Simulation summary

compound  symmetry  system  method  density of states within about 0.2 eV of the Fermi level [states/eV per atom]
trigonal Pd₂ZrLuSb₂  No. 164  constrained to the LaZrPd₂Sb₂ lattice  LDA  0.619